Formula & Symmetry & Theory & Result \\
\hline
Sr$_2$NiCuAs$_2$ & P$\bar{6}$m2 & HSE06 hybrid DFT & formation energy from the elements -0.89 eV/atom \\
monoclinic SSb$_2$SeTe & P2$_1$/m & MACE-MPA-0+D3(BJ) (machine-learned potential) & B$_0$ 26 GPa \\
Al5Sb2As3 & Cm & r2SCAN meta-GGA & unit-cell edge length a 13.79 Å; length of lattice vector b 4.157 Å; c-axis length 10.17 Å; density 3.952 g/cm³; average nearest-neighbor distance ⟨d$_{NN}$⟩ 2.501 Å; interaxial angle β in the conventional cell 119.6 degrees \\
FeNi$_3$Al$_4$ & P4/mmm & HSE06 hybrid DFT & density of states within about 0.2 eV of the Fermi energy 0.232 states/eV per atom \\